Formula  Symmetry  System  Method  Result  experimental value
Au2OSr4  I4/mmm, no. 139  -  r2SCAN meta-GGA  mean atomic volume 28.6 A^3/atom  -
Mg3N2(11-20)  R-3c, no. 167  thickness t = 5.4 Å  DFT-LDA  computed band-gap energy 0.35 eV  bulk Mg3N2 (anti-bixbyite, Ia-3): band gap = 2.8 eV
C3Hf2Ta2  P-1, no. 2  -  r2SCAN+SOC  N(E) within ~0.4 eV of E_F 0.266 states/eV per atom  -
CuNiSr2  P6_3/mmc, no. 194  -  HSE06 hybrid DFT  computed band-gap energy 0.00 eV  -
Co4Pt3Rh  C2/m, no. 12  -  MACE-MPA-0 (machine-learned potential)  bulk elastic modulus 228 GPa  -
C3Hf4(11-20)  R-3m, no. 166  thickness t = 8.2 Å  DFT (PBEsol)  vacuum work function 3.39 eV  -
HfMn2Ta  P4/mmm, no. 123  -  DFT (PBEsol)  lattice constant a 3.065 Å; c 6.159 Å; theoretical density 13.46 g/cm^3; mean nearest-neighbor separation 2.640 Å; minimum interatomic distance 2.620 Å  -
Pb3S2Se2Sn  Pmm2, no. 25  -  HSEsol  computed largest eigenvalue gap in the neighborhood of the Fermi level 0.332 eV; computed gap between the highest occupied and lowest unoccupied levels 0.332 eV  -
AsC2InV4  P-6m2, no. 187  Ti_V defect (site 2 of 2), substituted fraction x = 1/16  DFT (PBEsol)  N(E) within ~0.4 eV of E_F 0.597 states/eV per atom  -
W2Se3Te  -  sheet  HSE06 hybrid DFT  lattice constant a 3.310 Å; b-axis lattice constant 6.049 Å; out-of-plane distance between the outermost atoms 3.721 Å  -
ZrAg2In  Fm-3m  -  HSE06 hybrid DFT  computed band-gap energy 0.00 eV  -
Ag2PdO2  C2/m  (110) surface, 8.5 Å film  r2SCAN+rVV10  ionization potential 5.51 eV  -
KLi2SbSe4(100)  I-42m, no. 121  thickness t = 7.0 Å  HSE12  computed minimum direct energy gap 3.079 eV  -
N3YZr2  P-3m1, no. 164  Sn_Zr defect, substituted fraction x = 1/8  r2SCAN meta-GGA  lattice constant a 3.337 Å; c 8.139 Å; ⟨d⟩ from the doped site to its 6 NNs 2.432 Å; volume change per atom 2.410 %  -
AuSbTl  Pna2_1, no. 33  In_Tl defect (site 2 of 2), substituted fraction x = 1/8  vdW-DF2  energy of substitution -0.09 eV  -
Ru2Ir2CuAl3  R-3m  (11-20) surface, 10.5 Å film  DFT (PBEsol)  surface energy γ 2.52 J/m^2  -